NiCu [#141], under biaxial strain of +1.5% in the (001) plane by WC (remark: doubtful: it includes the strain energy of another functional's geometry) → strain energy Es 6.274 meV per atom
Mg3Zn5O8 [P3m1], P3m1 order with 12% unlike pairs by PBEsol → a-axis lattice constant 3.254 Å, lattice constant c 20.64 Å, D_calc 4.631 g/cm^3, nearest-neighbor distance averaged over all atoms 1.971 Å
MgCdZnO₃ [#156], uniaxial [0001] strain of +4.5% by PBE → strain energy Es 14.12 meV per atom, uniaxial stress (tension positive) 7.638 GPa
TiVMn [#74] by MACE-MPA-0 (machine-learned potential) → GH 65.32 GPa, E_VRH 175.0 GPa, Poisson's ratio (Voigt–Reuss–Hill average) 0.339, polycrystalline longitudinal sound velocity 6.626 km s⁻¹, transverse acoustic velocity vT in polycrystalline form 3.267 km s⁻¹, θD from elastic constants 454.1 K
PbCdI₄ [#166] by PBE+D3(BJ) → lowest optical-branch frequency at the BZ center (negative for an imaginary mode) 15.79 cm-1
ordered Hf₀.₅Zr₀.₅BiBr, freestanding sheet by RPBE → E_vac − EF 4.12 eV
Hf2ZrS4Se2, sheet, +1.6% uniaxial strain along a shortest lattice vector by GLLB-SC → calculated energy gap 2.13 eV
CaCl₂, freestanding sheet by r2SCAN → calculated energy gap 6.43 eV